DFT results

Task: estimate the r2SCAN result for V4SiC2P (space group P-6m2).
Answer: heat of formation -0.67 eV atom⁻¹

Task: estimate the r2SCAN result for NiIrPt (space group P4/nmm).
Answer: heat of formation -0.03 eV atom⁻¹

Task: estimate the r2SCAN result for ScZr2Rh (space group Immm).
Answer: heat of formation -0.46 eV atom⁻¹

Q: What does r2SCAN give for Pd6CuGa5 (space group P2/m)?
A: The heat of formation is -0.53 eV atom⁻¹.